* otherwise H-covered Si(110), band of the bend of GeH bonded to Ge and two Si (2 modes per cell) at the reacting site before the step Cl* + H* → HCl(g) (at two bonded surface atoms (Ge-Cl and Ge-H)), 1.3 nm² cell: GGA-PBEsol (remark: not checked against measurements; rough, from few k-points) infrared intensity (per cell, summed over both in-plane directions) 480 km/mol
* a-SiO2 (4.1 OH/nm²), band of the rock of CH3 bonded to N (the higher in wavenumber of 2 such; 3 modes per cell) at the reacting site before the step O-H* + O-Hf(NEtMe)3* → (O)2Hf(NEtMe)2* + HNEtMe (earlier: Hf(NEtMe)4 binds at O-H and loses NEtMe as HNEtMe), supercell cross-section 1.5 nm²: rev-vdW-DF2 (remark: not checked against measurements; one small patch, and a learned potential made the glass) infrared intensity (per cell, field normal to the surface) 18 km/mol
* (0001) surface of β-Si3N4 bearing 6.0 NH2 and 6.0 NH per square nanometer, band of the scissor of NH2 bonded to Si (2 modes per cell) at the reacting site before the step N-H* + SiMe3Cl → N-SiMe3* + HCl, supercell cross-section 1.5 nm²: r²SCAN+rVV10 (remark: not checked against measurements) infrared intensity (per cell, field normal to the surface) 61 km/mol
* hydroxylated monoclinic HfO2(-111) slab carrying 2.3 bridging and 2.3 terminal OH groups per square nanometer, band of the rock of CH3 bonded to Si (the highest in wavenumber of 3 such; 3 modes per cell) at the reacting site after the step O-H* + SiMe3Cl → O-SiMe3* + HCl, supercell cross-section 1.3 nm²: r²SCAN+rVV10 (remark: not checked against measurements; the product may have lower forms) infrared intensity (per cell, field normal to the surface) 19 km/mol
* Ge(100)-(2×1), with one OH and one H on each dimer, and every OH on the same side of the row, band of the antisymmetric deformation of CH3 bonded to N (12 modes per cell) at the reacting site after the step O-H* + Hf(NMe2)4 → O-Hf(NMe2)3* + HNMe2, 1.3 nm² cell: rev-vdW-DF2 (remark: not checked against measurements; the product may have lower forms) infrared intensity (per cell, field normal to the surface) 18 km/mol
* clean GaN(10-10), band of the O-H stretch of OH bonded to Ga (one mode per cell) at the reacting site after the step H2O(g) → OH* + H* (at two bonded surface atoms (bare Ga and bare N)), supercell cross-section 1.3 nm²: rev-vdW-DF2 (remark: not checked against measurements; the product may have lower forms) infrared intensity (per cell, field normal to the surface) 0.9 km/mol
* hydroxylated α-Al2O3(0001), with 15.3 bridging OH per nm², band of the rock of CH3 bonded to Si (mixed with the bend of OH bonded to two Al; the highest in wavenumber of 3 such; 4 modes per cell) at the reacting site after the step O-H* + SiMe3(NMe2) → O-SiMe3* + HNMe2, 1.4 nm² cell: r²SCAN+rVV10 (remark: not checked against measurements; the product may have lower forms) infrared intensity (per cell, field normal to the surface) 46 km/mol